Simulation summary

Pb2CuTeO6 in I4/m, +2% biaxial strain in the (001) plane
functional: r²SCAN+rVV10
mean electron mass: 1.02 electron masses

ordered PbHf₀.₅Zr₀.₅O₃ in I4mm, #107, (110) plane strained biaxially by -1%
functional: DFT-PBEsol
mean electron mass: 0.31 electron masses

YScN2 in P4/mmm
functional: LAK
remark: doubtful
mean electron mass: 0.27 electron masses

In₂SbCl, free-standing 2D crystal
functional: DFT-r2SCAN
mean electron mass: 0.23 electron masses